Computed values

* cubic Ni in Fm-3m, solute element Ag at the (111)-oriented free surface, unreconstructed stepped (332) surface, 11.3 Å wide terraces, close-packed B steps with triangular microfacets, one first-layer Ni at the terrace center replaced by Ag every 7.3 Å parallel to the step: r2SCAN+rVV10 on rescaled PBEsol geometries magnetic moment on the Ag atom 0.0 Bohr magnetons